{"formula": "BiSc₃Se₂Te₃S", "case": "2D form", "xc": "GGA-PBE", "remark": "doubtful", "ionisation energy [eV]": 5.81}